Ge(111) with a single hydrogen atom chemisorbed on each first-layer germanium atom, etch step Br2(g) → Br (on a further Ge) + Br (on the site's own Ge), with the surface's Ge-Ge and Ge-Ge (the named bond) parted, and Ge-H formed (the first reaction of Br2 near the Ge-Ge back bond of (*Ge)3GeH), 1.25 nm² supercell by r²SCAN+rVV10 (remark: its k-points omit Γ, so the gap may be too wide) → vacuum-aligned HOMO level of the starting slab -4.69 eV, energy of the lowest unoccupied state of the initial slab, referenced to vacuum -3.21 eV